crystal, symmetry, case, method, remark, result
amorphous gallium-zinc oxide (1:2 Ga:Zn), -, "Ga atom (neighbours O at 1.82, 1.87 and 1.90 Å; nearest metal Zn at 2.74 Å; 2.55 Å from the defect) with the most spin in its sphere at interstitial H (charge 0; as a hydroxyl; nearest metals Ga at 2.4 Å, Zn at 2.5 Å, Ga at 2.6 Å, Zn at 2.7 Å and Zn at 2.8 Å)", HSE06 on r2SCAN geometries, not checked against measurements; a learned potential made the glass; this method's Ga and In couplings were 30 to 70% too small in two measured radicals; the isotropic part lacks core polarization; this form is never the stable one in HSE06, isotropic hyperfine parameter for ⁶⁹Ga 1839 MHz; ⁶⁹Ga hyperfine tensor eigenvalue closest to zero 1770 MHz; ⁶⁹Ga HFC tensor principal value of intermediate magnitude 1771 MHz; ⁶⁹Ga hyperfine tensor eigenvalue of greatest magnitude 1976 MHz
cubic carbon (C), Fd-3m, "N substitutional paired with a H interstitial defect, charge 0, atom: C with 1 H at 1.04 Å and 3 C at 1.49 Å, 1.0 Å from the defect", HSE06 ΔSCF on r2SCAN geometries, such values missed their lab check; it made C-H's shift too negative, C 1s binding energy shift with respect to the pristine bulk -2.35 eV
sixth transition state in the aqueous cleavage of the Si-N bond of Si(NH2)F2-NHSiH3 (a cluster model of silicon nitride) by water, -, "3 further explicit waters, in pure water, associative path; at this point: Si-N breaks", ωB97M-V/SMD//B3LYP-D4, -, WBI of the Si–N bond to the leaving group 0.10; partial charge on the central Si from IAO population analysis 1.93 e; leaving N atom charge (IAO) -1.00 e
surface reaction CH2CCHC_ads → CHCCHC_ads + H_ads on single-crystal Ru(10-15), -, -, harmonic transition-state theory on r2SCAN+rVV10//rev-vdW-DF2, the same calculation in rev-vdW-DF2 missed its lab check on barriers, "log10 of the forward rate coefficient in s⁻¹ at 200 °C 5.7; log10 of the forward rate coefficient in s⁻¹ at 300 °C 7.0; log10 of the forward rate coefficient in s⁻¹ at 400 °C 7.9; log₁₀(k_−1/s⁻¹), reverse step, per site with θ = 1 for each reacting adsorbate, T = 300 °C 5.0"
gaseous Zn(NEtMe)2⁻, -, "doublet, anion of: bis(ethylmethylamido)zinc", ωB97X-D3(BJ), the ion is at best metastable, zero-point energy 5.915 eV
fluorinated m-HfO2(-111) at a coverage of 18.3 F atoms nm⁻², -, "surface Hf atom (bonded to 3 O and 3 F, and to N of the adsorbate; 2.2 Å below the adsorbate-free surface's top heavy atom) beside intact adsorbed aniline, surface coverage 0.76 nm⁻²", HSE06 ΔSCF on r2SCAN+rVV10 geometries, "its lab check passed, but had no case like this; the surface is metastable, as it has a lower form; a bond of the surface opens; less sure, as electrons probably drifted into a level that the hole pulls down; less sure for a transition metal in a compound", ΔEB(Hf 4f7/2) relative to the substrate line 0.66 eV
Si(100)-(2×1):Cl with Cl–Si–Si–Cl dimers, -, "C atom (in C4H10Ga; bonded to 3 H and C; one of 2 alike) of reacted GaEt3 (split into C4H10ClGa (with Cl from the slab, with no bond to the surface) and C2H5 (on Si)), surface coverage 0.85 nm⁻²", HSE06 ΔSCF on r2SCAN+rVV10 geometries, "its lab check passed, but had no case like this; other products may be lower", "C 1s BE (vs. E_vac of the adsorbate-free surface, one-point calibration to experiment) 289.54 eV"
amorphous indium-zinc oxide (1:3 In:Zn), -, "Zn atom (bonded to 4 O; 2.16 Å from the defect) at interstitial H (charge -1; as a hydroxyl; nearest metals Zn at 2.2 Å, Zn at 2.3 Å, In at 2.5 Å, In at 2.6 Å and In at 2.6 Å)", LAK on r2SCAN geometries, "such values missed their lab check; a learned potential made the glass; it may ionize in a larger cell; metals trap two of the electrons, and in HSE06 such forms are almost never as stable as charge +1; includes a lasting rearrangement of the glass", C_Q (e²qQ/h) of ⁶⁷Zn 18.1 MHz
interstitial O2 molecule in a-InZnO with In:Zn = 1:1, -, "at a site beside a void where it rests at charge 0 as a triplet O2 molecule, with O bonded to In at 2.39 Å, and O bonded to In at 2.64 Å, Fermi level at the conduction band minimum, against O2 gas", HSE, "a learned potential made the glass; not checked against measurements, and a related check on crystals missed; without dispersion; one site in one model", ΔEf (charge 0) 1.67 eV; ΔEf (charge -1) 1.05 eV; ΔEf (charge -2) 0.67 eV
wurtzite AlN, P63mc, "Bi on Al's site, charge +2, no free-carrier scattering, 1e20 defects/cm³", r2SCAN + T-matrix and Boltzmann transport, this method missed its lab check on dopants that give free carriers; the defect's scattering is probably a little low, "average phonon-defect relaxation rate 1/τ at 2 THz, force-constant change only 0.22 ns⁻¹; average phonon-defect relaxation rate 1/τ at 3 THz, force-constant change only 1.4 ns⁻¹; average phonon-defect relaxation rate 1/τ at 4 THz, force-constant change only 5.2 ns⁻¹; average phonon-defect relaxation rate 1/τ at 6 THz, force-constant change only 64 ns⁻¹; average phonon-defect relaxation rate 1/τ at 8 THz, force-constant change only 98 ns⁻¹; average phonon-defect relaxation rate 1/τ at 12 THz, force-constant change only 48 ns⁻¹"
formation of TiN* and Br* from adsorbed TiNBr on (100)-oriented TiN with N/Ti surface termination, -, -, RPBE//rev-vdW-DF2, -, reaction barrier measured from the adsorbed reactant 1.11 eV
single Au atom adsorbed on a suspended h-BN monolayer, -, -, rev-vdW-DF2, the conduction band edge is a weakly bound state; such values missed their lab check, (+/0) defect level below the bottom of the conduction band 4.65 eV; (0/-) defect level below the bottom of the conduction band 1.86 eV
LaAlO3 perovskite, -, "(001) film at +1% biaxial strain, space group Imma, pseudocubic axes a ≤ b, single domain at 0 K and fixed strain", GGA-PBEsol, not checked against measurements, lowest principal static dielectric constant 25.4; intermediate principal component of the diagonalized static dielectric tensor 26.2; max. principal static k-value 32.7
gas-phase reaction SiF3CH3 → SiF3CH2 + H, -, -, optB88-vdW//PBE0-D3(BJ), not checked against measurements, enthalpy change for the reaction at 298 K 425.9 kJ/mol
aqueous cleavage of the Si-N bond of Si(NH2)2F-NHSiH3 (a cluster model of silicon nitride) by acetic acid, -, "3 additional explicit waters, etchant concentration 1 mol/L, associative mechanism, alternative to the lowest-energy path located", ωB97M-V/C-PCM//B3LYP-D4, this method missed its lab check; ωB97M-V's Si-N barriers are far below those from measured etch rates, Gibbs energy of activation at 25 °C taken as the largest increase from the reactants or any preceding minimum 54.2 kJ/mol
net deposition reaction MoCl4 (g) + 12 SiHCl3 (g) -> MoSi2 (s) + 10 SiCl4 (g) + 6 H2 (g), -, -, rev-vdW-DF2, "this method missed its lab check, putting depositions too far uphill", "ΔE_elec of reaction -3.88 eV; Gibbs reaction energy at 200 °C, all gases at 1 bar each -4.47 eV; Gibbs reaction energy at 300 °C, all gases at 1 bar each -4.54 eV; Gibbs reaction energy at 400 °C, all gases at 1 bar each -4.62 eV"
one Nb atom on free-standing monolayer h-BN with a single B vacancy whose 3 rim atoms are replaced by O, -, at its deepest site, r2SCAN+rVV10, -, "normal distance to the central plane of the 2D layer 1.09 Å; electrons lost by Nb according to Bader charge analysis 1.28 e; Hirshfeld spin population of Nb, N↑ − N↓ 0.75 μ_B; M_tot 1 μ_B; distance of closest approach between Nb and O atoms 1.83 Å; distance of closest approach between Nb and B atoms 2.18 Å"
alpha-aluminium oxide, -, "Ca-on-Al substitution, M_tot = 3 μ_B at q = +2, M_tot = 2 μ_B at q = +1", r²SCAN, the spin is unsure; one charge would lose its carrier to a band; from an extrapolated curve; such values missed their lab check, "reorganisation energy λ for q = +2, starting at the q = +1 equilibrium geometry 0.56 eV; dimensionless Huang–Rhys coupling constant S for the defect relaxing in charge state +2 from its charge +1 geometry 8.0"
germanium (Ge), -, "Hf substitutional, q = 0, Hf displaced into an interstitial–vacancy-like geometry, n_def = 1 × 10²⁰ cm⁻³", HSE06 (partly with r2SCAN force constants) + T-matrix and Boltzmann transport, "the same calculation in r2SCAN missed its lab check; rough, as its electronic state depends on the k-points", average inverse relaxation time for phonon-defect scattering at 0.5 THz (mass term only) 0.024 ns⁻¹; average inverse relaxation time for phonon-defect scattering at 1 THz (mass term only) 0.53 ns⁻¹; average inverse relaxation time for phonon-defect scattering at 1.5 THz (mass term only) 6.4 ns⁻¹; average inverse relaxation time for phonon-defect scattering at 2 THz (mass term only) 55 ns⁻¹; average inverse relaxation time for phonon-defect scattering at 3 THz (mass term only) 21 ns⁻¹; average inverse relaxation time for phonon-defect scattering at 4 THz (mass term only) 8.8 ns⁻¹
gas-phase dissociation SnMe3(NEt2)⁺ → SnMe3 + NEt2⁺ (rearranged), -, -, ωB97M-V//ωB97X-D3(BJ), not checked against measurements, 0 K dissociation energy 0.90 eV
H interstitial in amorphous In-Ga-Zn-O (In:Ga:Zn = 3:1:2), -, "mean over 4 sites with 1 In + 1 Ga around the site, Fermi level at the conduction band minimum, against ½H2", HSE, a learned potential made the glass; not checked against measurements, DFE in charge state -1 (hydride only in charge state -1) 1.13 eV
hydrogenated amorphous silicon carbonitride (SiCN:H) with 21% H (modelled as Si46N32C26H28), -, "one triplet O2 molecule, at one cell's bottleneck, in a ring of 9 Si, 4 C and 5 N atoms, centred 1.37 Å from the nearest atom of the undisturbed glass, closest contact O to H 1.74 Å", r2SCAN+rVV10, "not checked against measurements; the glass is a bond-switching model; the search can miss sites where the gas takes an electron or reacts; for the intact gas, which may also react with the glass; another electronic state may be lower", "Ea for permeation (highest transition state on the easiest route through the glass vs. the free gas) 1.81 eV; activation energy for diffusion, from the most stable site to the top of the easiest path through the glass 1.89 eV; zero-point energy (ZPE) correction to the energy barrier for permeation 0.05 eV"
gaseous SrI2, -, name: strontium diiodide, B2GP-PLYP-D3(BJ)//ωB97X-D3(BJ), "not checked against measurements; probably a little low, as the bonds to iodine come out too short", E(neutral) − E(anion) with both at the neutral equilibrium geometry 1.08 eV; vertical detachment energy of the anion 1.37 eV
α-cristobalite SiO2 (101) with silanol number αOH = 4.9 nm⁻² (single silanols), -, "C atom (in C9H17HfN2O3; bonded to H and 2 C; C-C 1.34 to 1.48 Å) of the adsorbed product of the step O-Hf(C5H5)(NMe2)2* + O3 → O-Hf(NMe2)2(C5H5O3)* (earlier: HfCp(NMe2)3 binds at O-H and loses NMe2 as HNMe2), surface coverage 0.61 nm⁻²", r2SCAN ΔSCF on r2SCAN+rVV10 geometries, not checked against measurements; the product may have lower forms, "carbon 1s core-electron binding energy shift (ΔCEBE) relative to C bonded to H, 2 C and Hf in tris(dimethylamino)cyclopentadienyl hafnium vapor 0.13 eV; initial-state part of the C 1s shift (relative to C bonded to H, 2 C and Hf in gaseous HfCp(NMe2)3) 0.51 eV; final-state (screening) part of the C 1s shift (relative to C bonded to H, 2 C and Hf in gaseous HfCp(NMe2)3) -0.38 eV"